Calculated properties

| crystal | space group | method | V/N [Å^3/atom] |
|---|---|---|---|
| trigonal Sr$_{2}$YFe$_{3}$O$_{9}$ (strontium yttrium iron oxide) | P$\bar{3}$m1, trigonal | DFT (r2SCAN) | 11.1 |